First-principles data

Nd3NiGaSe7 (space group P6_3) by DFT (r2SCAN) → shortest Ga–Se bond length 2.38 Å, shortest Ni–Se bond length 2.56 Å, shortest Nd–Se bond length 2.95 Å
RaGd2CoO5 (space group Immm) by r2SCAN+U shifted to the HSE06 gap → refractive index n_a at 589 nm 2.14, refractive index along the b axis at 589 nm 2.11, real part of the refractive index for E ∥ c at 589 nm 2.14
Na3ScCr2O6 (space group C2/m) by r2SCAN+U → average QTAIM atomic volume of Na 7.6 Å³, average QTAIM atomic volume of Sc 8.1 Å³, average QTAIM atomic volume of Cr 8.0 Å³, average QTAIM atomic volume of O 13.5 Å³
KBe2NpBr8 (space group R-3) by hybrid DFT (HSE06) → theoretical bandgap 3.78 eV
PbPtH2F8 (space group C2/m) by r2SCAN+rVV10 shifted to the HSE06 gap → refractive index extrapolated to infinite wavelength 1.66, ε_inf 2.77, real refractive index (589 nm) 1.68, long-wavelength birefringence 0.113, birefringence Δn at 589 nm 0.119, V-number 44
LaMn4Sn6 (space group I-42m) by DFT (r2SCAN) → D(E_F) 0.67 per eV per atom
BaMgZn (space group C2/m) by DFT (r2SCAN) → interband contribution to ε_2 at 0.5 eV 42, interband contribution to ε_2 at 0.75 eV 30, interband contribution to ε_2 at 1 eV 25, interband contribution to ε_2 at 1.25 eV 22, interband contribution to ε_2 at 1.5 eV 16, interband contribution to ε_2 at 2 eV 13
BaSn4 (space group Cmcm) by DFT (r2SCAN) → theoretical electronic band gap E_g with SOC included 0.00 eV
Zr3IrPt2Zn3 (space group P-62m) by DFT (r2SCAN) → formation energy per atom -0.81 eV/atom
SrCuSeF (space group P4/nmm) by DFT (r2SCAN) → in-plane (ab) electron effective mass 0.27 m₀, electron mass parallel to the c-axis 0.40 m₀
CaLaAl2Si2 (space group P-3m1) by DFT (r2SCAN) → avg. Bader charge (Ca) 1.35 e, avg. Bader charge (La) 1.33 e, avg. Bader charge (Al) 1.17 e, avg. Bader charge (Si) -2.51 e
Rb2Bi2Ga2O7 (space group P-3m1) by DFT (r2SCAN) → hole effective mass m_h* in the (001) plane 12 m₀
Sc6CP2Se3 (space group C2/m) by DFT (r2SCAN) → selenium 4p occupation number per atom 4.8, occupied Se 4p band centre relative to E_F -4.42 eV
erythrosiderite (K2FeCl5·H2O) by r2SCAN+U → T_N 16 K, T_ord (mean field) 25 K, asymptotic Curie temperature -38 K, total magnon bandwidth W_mag 3.3 meV, speed of the fastest magnons 2.3 km s⁻¹, minimum magnon velocity v_min 0.69 km s⁻¹; vs measured: Néel temperature 14 K (magnetic susceptibility)
Rb3PuO4 (space group P2/c) by r2SCAN+U → rubidium 4p occupation number per atom 5.9, rubidium 4p band centre (filled states only, valence band top at zero) -10.68 eV, plutonium 6d occupation number per atom 1.6, plutonium 6d band centre (filled states only, valence band top at zero) -2.92 eV, plutonium 5f occupation number per atom 4.7, plutonium 5f band centre (filled states only, valence band top at zero) -1.64 eV
Sr2MgSnO5 (space group Cmc2_1) by hybrid DFT (HSE06) → theoretical direct gap E_g^dir 3.95 eV, theoretical electronic band gap E_g with SOC included 3.79 eV, theoretical lowest direct energy gap with spin–orbit effects 3.93 eV